Calculated properties

DLPNO-CCSD(T)/CBS//B3LYP-D4 plus ωB97M-V/SMD solvation run on aqueous reaction H2O + Sc(OH)2(OSc(OH)2(H2O))(H2O) → Sc(OH)3(H2O) + Sc(OH)3(H2O), 1 M undissociated species in pure water, implicit solvent only (remark: checked against only a few measurements) finished: Gibbs free energy change for the reaction at 25 °C = 38.1 kJ/mol
ωB97M-V/SMD//B3LYP-D4 run on reaction of Si(OH)3(N(SiH3)2) with H2SO4 in water to give Si(OH)3(OS(O)2(OH)) and SiH3(NHSiH3), 1 M undissociated species in pure water, implicit solvent only (remark: checked against only a few measurements) finished: Gibbs free energy change for the reaction at 25 °C = -25.3 kJ/mol, electronic energy of reaction = -23.3 kJ/mol
DLPNO-CCSD(T)/CBS//B3LYP-D4 plus ωB97M-V/SMD solvation run on reaction HCl + SiH2(SiH3)2 → SiH2Cl(SiH3) + SiH4 in aqueous solution, 1 M undissociated species in pure water, implicit solvent only (remark: checked against only a few measurements) finished: Gibbs free energy change for the reaction at 25 °C = -78.4 kJ/mol
LC-ωPBE-D3(BJ)/SMD//B3LYP-D4 run on aqueous reaction CH3C(O)OOH + H16OSi10 (SMILES O[SiH]1[SiH]2[SiH2][SiH]3[SiH2][SiH]([SiH2]2)[SiH2][SiH]1[SiH2]3) → CH3COOH + H16O2Si10 (SMILES O[SiH]1O[SiH]2[SiH2][SiH]3[SiH2][SiH]([SiH2]2)[SiH2][SiH]1[SiH2]3), 1 M undissociated species in pure water, implicit solvent only (remark: checked against only a few measurements) finished: Gibbs free energy change for the reaction at 25 °C = -491.8 kJ/mol
DLPNO-CCSD(T)/CBS//B3LYP-D4 plus ωB97M-V/SMD solvation run on reaction H2O2 + GeH2(GeH3)2 → GeH2(OOH)(GeH3) + GeH4 in aqueous solution, 1 M undissociated species in pure water, implicit solvent only (remark: checked against only a few measurements) finished: Gibbs free energy change for the reaction at 25 °C = 19.1 kJ/mol
ωB97M-V/C-PCM//B3LYP-D4 run on aqueous reaction CH3C(O)OOH + H14Si9 (SMILES [SiH2]1[SiH]2[SiH2][SiH]3[SiH2][SiH]1[SiH2][SiH]3[SiH2]2) → CH3COOH + H14OSi9 (SMILES O1[SiH]2[SiH2][SiH]3[SiH2][SiH]1[SiH2][SiH]([SiH2]2)[SiH2]3), 1 M undissociated species in pure water, implicit solvent only (remark: checked against only a few measurements) finished: Gibbs free energy change for the reaction at 25 °C = -473.4 kJ/mol
DLPNO-CCSD(T)/CBS//B3LYP-D4 plus ωB97M-V/SMD solvation run on HCl + Sn(OH)2(CH3)(OSn(OH)2(CH3)) → SnCl(OH)2(CH3) + Sn(OH)3(CH3) (in water), 1 M undissociated species in pure water, implicit solvent only (remark: checked against only a few measurements) finished: Gibbs free energy change for the reaction at 25 °C = -68.9 kJ/mol
PBE0-D3(BJ)/SMD//B3LYP-D4 run on reaction HCl + Ge(OH)3(OGeF3) → GeF3Cl + Ge(OH)4 in aqueous solution, 1 M undissociated species in pure water, implicit solvent only (remark: checked against only a few measurements) finished: Gibbs free energy change for the reaction at 25 °C = -25.4 kJ/mol
PBE0-D3(BJ)/SMD//B3LYP-D4 run on the aqueous reaction HF + [SiF3(OB(OH)3)]⁻ → SiF4 + [B(OH)4]⁻, undissociated molecules at 1 mol/L in pure water, no explicit solvent (remark: ωB97M-V favors borates' fluorination far too much, to judge by measurements; the continuum hydrates HF too weakly; continuum solvation is poor at so high a charge) finished: Gibbs free energy change for the reaction at 25 °C = 15.1 kJ/mol
LC-ωPBE-D3(BJ)/SMD//B3LYP-D4 run on reaction NH3 + Si(OH)(NH2)2(NHSiH3) → SiH3(NH2) + Si(OH)(NH2)3 in aqueous solution, 1 M undissociated species in pure water, implicit solvent only (remark: checked against only a few measurements) finished: Gibbs free energy change for the reaction at 25 °C = 11.9 kJ/mol
ωB97M-V/SMD//B3LYP-D4 run on H2O2 + Zr(OH)3(OHf(OH)3) → Hf(OH)3(OOH) + Zr(OH)4 (in water), 1 M undissociated species in pure water, implicit solvent only (remark: checked against only a few measurements) finished: Gibbs free energy change for the reaction at 25 °C = 1.4 kJ/mol, electronic energy of reaction = 18.9 kJ/mol
DLPNO-CCSD(T)/CBS//B3LYP-D4 plus ωB97M-V/SMD solvation run on the aqueous reaction H2O2 + Si(OH)3(CH2SiH3) → H2O + Si(OH)3(OCH2SiH3), undissociated molecules at 1 mol/L in pure water, no explicit solvent (remark: checked against only a few measurements) finished: Gibbs free energy change for the reaction at 25 °C = -315.1 kJ/mol
PBE0-D3(BJ)/SMD//B3LYP-D4 run on reaction H2O + SiF(OH)3 → HF + Si(OH)4 in aqueous solution, 1 M undissociated species in pure water, implicit solvent only (remark: checked against only a few measurements; the continuum hydrates HF too weakly) finished: Gibbs free energy change for the reaction at 25 °C = 32.8 kJ/mol
ωB97M-V/SMD//B3LYP-D4 run on the aqueous reaction HCl + In(OH)2(OInF(OH)(H2O))(H2O) → InFCl(OH)(H2O) + In(OH)3(H2O), undissociated molecules at 1 mol/L in pure water, no explicit solvent (remark: checked against only a few measurements) finished: Gibbs free energy change for the reaction at 25 °C = -49.9 kJ/mol, electronic energy of reaction = -30.1 kJ/mol
PBE0-D3(BJ)/SMD//B3LYP-D4 run on reaction SiF2(NH2)(NHSiH3) + H2O → SiH3(NH2) + SiF2(OH)(NH2) in aqueous solution, 1 M undissociated species in pure water, implicit solvent only (remark: checked against only a few measurements) finished: Gibbs free energy change for the reaction at 25 °C = -29.9 kJ/mol
PBE0-D3(BJ)/SMD//B3LYP-D4 run on reaction SiHF(GeH3)2 + H2O → SiF(OH)(GeH3)2 + H2 in aqueous solution, 1 M undissociated species in pure water, implicit solvent only (remark: checked against only a few measurements) finished: Gibbs free energy change for the reaction at 25 °C = -69.0 kJ/mol